We ran r2SCAN on HSE06 geometries on a Mg-for-B substitution adjacent to a Si-for-B substitution in zincblende boron nitride (charge +1, spin 1/2, about Cs symmetry, nucleus: B with 4 N at 1.55 to 1.57 Å, 2.7 Å from the atom with the most spin) (remark: in a test radical the isotropic part was over 25% off the all-electron value) and found that its isotropic component of the boron-11 hyperfine interaction is -5.05 MHz and its dipolar hyperfine coupling T of ¹¹B (A∥ = a_iso + 2T) is 0.53 MHz.